Calculated properties

When ScMnRhPt in F-43m is calculated with LDA, the density of states within about 0.2 eV of the Fermi energy is 0.477 states/eV per atom, the average electron speed at the Fermi level is 4.053 10⁵ m/s, the spin polarization near the Fermi level is -40.38 % and the maximum atom-resolved spin moment is 3.668 μB.
When EuMg2As2 in P-3m1 (-1.5% (0001) biaxial strain, out-of-plane dimension fixed) is calculated with r2SCAN, the density of states within about 0.2 eV of the Fermi energy is 0.746 states/eV per atom, the spin polarization near the Fermi level is 99.88 %, the maximum atom-resolved spin moment is 6.901 μB, the E(ε) − E(0) is 5.041 meV per atom and the average of the two in-plane principal stresses (tension taken as positive) is -2.264 GPa.
When TiSTe in P-6m2 is calculated with HSE06, the density of states within about 0.2 eV of the Fermi energy is 0.286 states/eV per atom, the spin polarization near the Fermi level is 40.34 % and the maximum atom-resolved spin moment is 0.119 μB.
We ran HISS on PdMn<sub>8</sub> in I4/mmm and found that its density of states within about 0.2 eV of the Fermi energy is 0.478 states/eV per atom.